Computed values

Formula & Space group & Functional & Shear modulus μ [GPa] & Elastic modulus (E) [GPa] & lab value \\
\hline
iron(II) aluminate spinel & - & r²SCAN & 84 & 222 & shear modulus 84 GPa (hercynite spinel) \\
SmVO3 & Pnma & r2SCAN+U & 86 & 226 & - \\